First-principles data

The recoil ejection of GeF from the surface of bare buckled-dimer Ge(100)-p(2×2) + F (1.6 nm⁻²) (kick along the outward normal to the group GeF as a whole, which has 3 Ge-Ge bonds to the surface and whose Ge lies 1.68 Å below the highest atom, 1.28 nm² cell at 0 K, one trajectory after a recoil of 5.713 eV) was studied in r2SCAN molecular dynamics, where its backward pull on the GeF unit 176.94 fs into the trajectory equals 0.51 eV/Å and its backward pull on the GeF unit 225.97 fs into the trajectory equals 0.24 eV/Å.